Simulation summary

We ran PBE on the (100) facet of AlGaP2 (No. 115) (film 17.5 angstroms in thickness) and found that its ionization potential (IP) is 5.50 eV.
When a neutral Se-on-S antisite defect (Se_S) in SnGe2SSe2 (No. 156) (supercell size: 24 atoms) is calculated with PBEsol (remark: doubtful: the k-points may have missed a band edge, or a crossing of bands), the calculated energy gap between occupied and unoccupied states is 0.199 eV and the calculated largest energy gap near the Fermi level is 0.200 eV.
When a sheet of NiP2SnSe6 (C2) (1 layer) is calculated with PBEsol, the largest local magnetic moment (spin contribution) is 1.090 Bohr magnetons.
We ran LDA on a neutral vacant Se site (Va_Se) (site 3 of 3) in β-gallium(III) selenide (Se-rich limit, 30-atom supercell) (remark: doubtful: it includes the strain energy of another functional's geometry) and found that its ΔE_f is 2.78 eV.
When the (001) surface of Li2CrO3 (C2/c) (4.7 Å film) is calculated with PBE, the net spin moment is 0.33 μB/atom.
We ran PBE+D3(BJ) on the (0001) surface of corundum-type In2O3 (R-3c) (7.4 Å film) and found that its ionization potential (IP) is 6.72 eV. As measured, In2O3 (Ia-3) has an ionisation energy of 8.15 eV.
When the (100) facet of PdBa2O3 (No. 71) (film 7.7 angstroms in thickness) is calculated with PET-MAD-S 1.6 (machine-learned potential), the surface formation energy is 1.07 J/m^2.
When a nanosheet of PtSnZr2S8 (No. 12) (2 monolayers) is calculated with PBE+D3(BJ), the EA is 5.26 eV.